First-principles data

zinc blende GaP (F-43m, cubic) was studied in GFN1-xTB (tight binding), where its empirical Vickers hardness estimate equals 5.958 GPa, its vL (polycrystal) equals 5.717 km/s, its polycrystalline transverse sound velocity equals 3.261 km/s and its θD from the mean sound velocity equals 382.0 K. Experimentally, GaP (F-43m) has a Knoop hardness of 945 kgf/mm² (zincblende), a longitudinal speed of sound of 6.32 km/s (298 K), a transverse speed of sound of 3.75 km/s and a Debye temperature of 445 K (zincblende).